Crystal & Space group & Case & Method & Mean nearest-neighbor separation [Å] & z_max − z_min of the slab's atomic positions [Å] & Minimum interatomic distance [Å] \\
\hline
Sc5PtAu4 & P4/mmm & (110) surface, 7.1 Å film & r2SCAN meta-GGA & 2.814 & 4.886 & 2.648 \\